DFT results

crystal  space group  case  theory  remark  result
CuNiFeBaGe₂  #187  -  r²SCAN  -  specific surface energy of the easiest face in its most favourable termination 0.89 J/m2; electron work function for the energetically most favorable surface orientation and termination 2.32 eV
Fe₃TiSi₂  #164  -  r²SCAN  -  cell volume per atom 10.9 A^3/atom
Al₈C₃N₄  #160  -  HSE06  -  calculated min. direct gap 2.04 eV
SnCa₄As₄  #19  -  HSE06  -  calculated min. direct gap 1.40 eV; calculated band gap including spin-orbit coupling 1.24 eV
BeCd₃Te₄  #31  (120) surface  r²SCAN+rVV10  -  surface energy γ 0.37 J/m2
ZrMgSm₂O₆  #14  (112̄) surface, against: GaAs  band alignment (HSE06, as a correction to r²SCAN)  4f levels left out  E_CBM − E_CBM(GaAs) at the HSE06 level 2.36 eV; valence-band discontinuity ΔEv seen by holes from GaAs (HSE06 hybrid functional) 2.34 eV; limiting energy barrier from GaAs at the lowest-energy facet with the HSE06 hybrid functional 2.34 eV
MoTaTiC₃  #63  -  r²SCAN  -  magnetic moment 0.00 μ_B/atom
TiZnCa₂O₅  #46  -  HSE06  -  calculated electronic band gap 3.55 eV
Ga₇InO₁₁F₂  #12  -  r²SCAN+rVV10  -  ΔHf -2.17 eV atom⁻¹
HgMo2Te4  P-3m1  -  HSE06+D3  -  ΔHf -0.28 eV atom⁻¹
Ga₄Ti₉B₁₂  #187  -  r²SCAN  -  calculated electronic band gap 0.00 eV
TlPO₃  #114  -  HSE06  -  calculated electronic band gap 4.56 eV
SnNaN  #186  (101̄0) surface  r²SCAN+rVV10  -  surface energy γ 1.00 J/m2
MgO  Fm-3m  -  EOM-CCSD  -  mean photon energy of the F-centre absorption band by equation-of-motion CCSD 5.76 eV; position of the lowest-energy component of the F-center band from equation-of-motion CCSD 5.76 eV; F-center band splitting (EOM-CCSD) 0.00 eV
Sc₂BiBa₄O₆  #139  -  r²SCAN  -  compression modulus 73 GPa
Rh₂Ca₂Li  #71  -  r²SCAN  -  calculated electronic band gap 0.00 eV
PbB₄O₇  #31  -  a fit to the RPA's screening (on r²SCAN's bands)  -  inverse screening length μ 1.48 Å⁻¹
Ga₂AuTe₅  #87  (110) surface, slab: large  learned potential, on a structure that it relaxed and DFT didn't  -  adsorption energy of COOH predicted by a machine-learned interatomic potential on its own optimized structure, with no DFT optimization -0.07 eV; adsorption energy of HCOO predicted by a machine-learned interatomic potential on its own optimized structure, with no DFT optimization -0.13 eV; ΔΔE_ads(COOH − HCOO) (relaxed and evaluated with the same ML potential, not DFT-relaxed) 0.06 eV
Ca2PbF6  Pnma  -  HSE06  -  calculated min. direct gap 6.19 eV
ZnCuNaSiS₄  #82  -  HSE06  -  calculated min. direct gap 3.28 eV
NiRu2Al3  Pmma  -  r²SCAN  -  rigidity modulus 126 GPa; elastic modulus (E) 313 GPa
TaHf₂N₂  #129  -  r²SCAN  -  rigidity modulus 139 GPa; elastic modulus (E) 353 GPa
W₄Hg₃S₈  #160  -  HSE06  -  calculated electronic band gap 1.57 eV
Pt₂Ru₅Zr₄Hf₂  #83  -  r²SCAN  the magnetic order is undecided  largest atomic magnetic moment 1.11 Bohr magnetons; net magnetization 0.00 T; abs(P(EF)) 0.00 %; energy advantage of parallel spin alignment over the best alternative arrangement -1 meV per magnetic atom